* a free-standing (001) film of 2 cation layers cut from tetragonal (P42/nmc) Hf0.5Zr0.5O2, indexed on a 3.6 × 3.6 × 5.2 Å cell, Hf and Zr in alternate planes, with 2 × (O replaced by 2 F) on each face per 26 Å² cell: PBEsol on r²SCAN+rVV10 geometries (remark: not checked against measurements; the film left that phase as it relaxed, and what it became depends on the search; the bare film was held to its symmetry) substitution energy per O replaced with 2 F, relative to the clean slab, with HF as reactant and H2O as by-product (negative if exothermic) -2.035 eV
* Pca2_1 HfO2 (011) slab in vacuum (8 cation layers), polar axis: c, adsorbed HF: 3 per face, cell area: 37 Å²: PBEsol on r²SCAN+rVV10 geometries (remark: not checked against measurements; includes the effect of the field from its faces' net charge; rough, as the bare film leaves this phase) mean HF uptake energy per molecule, relative to the adsorbate-free film (negative if downhill) -1.593 eV
* Pca2_1 ZrO2 (001) slab in vacuum (6 cation layers), polar axis along c, 2 H2O adsorbed on each surface and 1 H⁺ transferred from the positive to the negative surface per 27 Å² cell: one-shot HSE06 on r²SCAN+rVV10 orbitals and geometries (remark: not checked against measurements; rough, as the bare film leaves this phase) energy change per cell on H2O uptake, relative to the bare film (negative if favourable) -5.185 eV